DFT results

amorphous phase of In-Ga-Zn-O with 3:1:1 cation stoichiometry, O atom (bonded to 3 In; 2.59 Å from the defect) at interstitial H (charge +1; as a hydroxyl; nearest metals In at 2.5 Å, Ga at 2.6 Å, In at 2.7 Å, In at 2.7 Å and In at 2.7 Å) by LAK on r2SCAN geometries (remark: such values missed their lab check; a learned potential made the glass) -> electric quadrupole coupling constant C_Q of the O-17 nucleus 6.09 MHz
Ir(CH2CHCH2)2(CH2CHCH) adsorbed on Ir(100) by rev-vdW-DF2 (remark: this method missed its lab check) -> formation energy referenced to solid Ir and gas-phase CH4 and H2 5.79 eV
gaseous dicobalt octacarbonyl (Co2(CO)8), C atom (bonded to O and Co; one of 6 alike), isolated molecule by r2SCAN on r2SCAN+rVV10 geometries -> ground-state QTAIM charge of C 1.01 e, Bader charge of C with the core hole (hole charge included) 0.47 e, full span of initial-state C 1s XPS shifts within the set of like atoms (highest − lowest) 0.22 eV
surface-hydroxylated m-HfO2(-111), θ(terminal OH) = 2.3 nm⁻², θ(bridging OH) = 2.3 nm⁻², etch step HBr(g) → Br (on 1 Hf) + H (on 1 O), with the surface's H-O formed, and O-H parted (HBr splitting its H-Br bond, starting over Hf and O), 1.31 nm² cell by r2SCAN+rVV10 -> zero-point correction to the adsorption energy before reaction 0.04 eV, zero-point energy correction to the reaction energy, from separated reactants to product 0.18 eV
cubic Rh in Fm-3m, no. 225, decohesion at a (111) layer of zirconium atoms substituting for rhodium, 4.0 Zr per nm² or 1 per 4 primitive cells of the plane, neutral cell, cut between atomic planes 2.19 Å apart by r²SCAN (remark: r2SCAN probably overstates the clean faces' magnetism) -> max. atomic magnetic moment (rigid opening displacement δ = 2.2 Å) 0.51 Bohr magnetons, largest local moment μ_max in the unrelaxed, widely separated halves 0.50 Bohr magnetons
a Si dangling bond (backed by one Ge, one O and one Si) with added H near the interface of SiO2 on Si0.5Ge0.5(001) strained to Si, 0.7 Å into the Si0.5Ge0.5 from interface 2 by r²SCAN (remark: one site in one model; shallow levels aren't counted; a lower structure may be missing) -> charge state stable throughout the band gap of Si0.5Ge0.5 0.00 e
AlCl3 adsorbed on Al-terminated Al3Ti(110) with 17.1 × 10¹⁴ atoms/cm² of predeposited Al, 1.4 nm² cell by rev-vdW-DF2 (remark: the surface itself rearranges) -> shortest bond from adsorbate Al to surface Al 2.56 Å, smallest bond length between Cl of the adsorbate and Al of the surface 2.46 Å, longest Al-Cl bond length in the adsorbate 2.27 Å
inward diffusion of S at the Ru(10-10) surface, 1.4 S atoms/nm², from its most stable site on the surface to that 2.15 to 4.3 Å deep by r2SCAN+rVV10 + harmonic transition-state theory on rescaled rev-vdW-DF2 geometries and vibrations (remark: not checked against measurements; rough, as the saddle is mainly a motion of other atoms; the saddle leads to a state with a displaced host atom) -> rate constant at 200 °C expressed as log₁₀(k/s⁻¹) -60.7, rate constant at 300 °C expressed as log₁₀(k/s⁻¹) -48.0, rate constant at 400 °C expressed as log₁₀(k/s⁻¹) -39.1
SiO2/Si(110) interface, Si atom (bonded to 2 H at 1.48 to 1.50 Å and 2 Si at 2.33 to 2.34 Å; bonded to the added H; 0.1 Å into the Si from the interface) at interstitial H (charge -1; 1.3 Å into the amorphous SiO2 from the interface) in a stack by PBEsol ΔSCF on HSE06 geometries (remark: atoms' shifts narrowly missed their lab check; one small model of the interface; the frozen core made Si's shifts 12% too large in test molecules) -> ΔEB(Si 2p) relative to the same atom in the defect-free system -0.44 eV, initial-state Si 2p binding energy shift relative to the same atom in the defect-free structure -0.65 eV, final-state term of ΔEB(Si 2p) relative to the same atom in the defect-free model 0.21 eV
CH3CH(CH3)OH* dissociation to CH3C(CH3)OH* and H* on the Mo(110) surface at a Cp precoverage of 2.3 nm⁻², 1.75 nm² cell by RPBE//rev-vdW-DF2 (remark: any barrier to entering the layer is left out) -> Ea,app (from the gas-phase reactant) 1.68 eV
GaF3 in the amorphous phase, ligand transfer F* + Si(CH3)4 → CH3* + SiF(CH3)3, which hands CH3 to a top Ga atom (originally bonded to 5 F), 1.39 nm² cell by r2SCAN+rVV10 (remark: one site of one small amorphous model; the product has a lower form) -> zero-point energy correction to the reaction energy, from separated reactants to separated products 0.01 eV
hydroxylated (0001) surface of α-Al2O3 at a bridging OH coverage of 15.3 nm⁻², band of the umbrella of CH3 bonded to Si (2 modes per cell) at the reacting site after the step O-H* + O-SiMe2(NMe2)* → (O)2SiMe2* + HNMe2 (earlier: SiMe2(NMe2)2 binds at O-H and loses NMe2 as HNMe2), 1.4 nm² cell by PBEsol (remark: not checked against measurements; the product may have lower forms; rough, from few k-points) -> in-plane infrared intensity Ix + Iy per cell 43 km/mol